Computed values

Calculations on the (100) facet of tetragonal SrAu2ZnSn (I-4m2, tetragonal) (11.0-Å-thick slab) with r²SCAN+SOC yield a DOS near EF (about ±0.2 eV) of 0.447 states/eV per atom.
With r²SCAN+SOC, we obtain for the (110) surface of Ta8Nb (I4/mmm) (20.9 Å film) a DOS near EF (about ±0.2 eV) of 1.332 states/eV per atom.
Calculations on a film with its surfaces parallel to the (10-10) planes of CoSn (thickness ~10 Å, Si replacing the outermost Sn atoms) with vdW-DF-C09 yield a DOS near EF (about ±0.2 eV) of 0.969 states/eV per atom, a spin polarization P close to the Fermi level of -32.19 % and a maximum spin magnetic moment on a single atom of 0.375 Bohr magnetons.
With r2SCAN meta-GGA, we obtain for the (110) facet of cubic TaRuCoZn (F-43m, cubic) (4.2-Å-thick slab) (remark: doubtful) a DOS near EF (about ±0.2 eV) of 0.867 states/eV per atom.
With MS-B86bl, we obtain for tetragonal DyCuSb2 (P4/nmm, tetragonal) a DOS near EF (about ±0.2 eV) of 0.860 states/eV per atom, a spin polarization P close to the Fermi level of -67.03 % and a maximum spin magnetic moment on a single atom of 4.516 Bohr magnetons.
With HISS+SOC, we obtain for the (100) facet of tetragonal SrMg2PtGa (I4mm, tetragonal) (8.7-Å-thick slab) a DOS near EF (about ±0.2 eV) of 0.448 states/eV per atom.
Calculations on the (11-20) facet of hexagonal LiYbPb (P-6m2, hexagonal) (9.7-Å-thick slab) with HSE06 hybrid DFT (remark: doubtful) yield a DOS near EF (about ±0.2 eV) of 0.368 states/eV per atom.
With MS0, we obtain for tetragonal YbNi2B2C (I4/mmm, tetragonal) a DOS near EF (about ±0.2 eV) of 0.197 states/eV per atom.
With HSE06 hybrid DFT, we obtain for the (10-10) facet of hexagonal HfN (P6_3/mmc, hexagonal) (8.1-Å-thick slab) (remark: doubtful) a DOS near EF (about ±0.2 eV) of 0.256 states/eV per atom.
Calculations on the (101) facet of tetragonal PdSe (P4_2/mmc, tetragonal) (12.7-Å-thick slab) with DFT (PBEsol) yield a DOS near EF (about ±0.2 eV) of 0.224 states/eV per atom.
Calculations on a (10-10) film of Ca2Cu3 (about 11 Å thick) with HSE06 hybrid DFT (remark: doubtful) yield a DOS near EF (about ±0.2 eV) of 0.476 states/eV per atom.
With HSE06 hybrid DFT, we obtain for the (110) facet of tetragonal HfZrAg (I4mm, tetragonal) (6.8-Å-thick slab) a DOS near EF (about ±0.2 eV) of 1.053 states/eV per atom.